According to PET-OMat-S (machine-learned potential), MgCdHgS3 (Imm2) has a formation enthalpy of -0.73 eV/atom.

At the HSE06+D3(BJ) level, SnAsSe<sub>3</sub> (P6<sub>3</sub>mc) (remark: doubtful: it includes the strain energy of another functional's geometry) shows a formation enthalpy of -0.21 eV/atom.